First-principles data

[hybrid DFT (HSE06)] an O vacancy near the interface of SiO2 on 4H-SiC(1-100), 1.2 Å into the amorphous SiO2 from interface 2, at a site bonded to 2 Si (remark: one site in one model; a metastable level; the defect moves or rebonds away from this site; this method missed its lab check): optical transition level for charge -1 → -2 above EV of 4H-SiC = 3.02 eV, E_relax after vertical transition (-1 → -2) = 0.62 eV, optical transition level for charge -2 → -1 above EV of 4H-SiC = 1.74 eV, E_relax after vertical transition (-2 → -1) = 0.65 eV, 1D configuration coordinate offset ΔQ, charge states -1/-2 = 2.0 amu^½ Å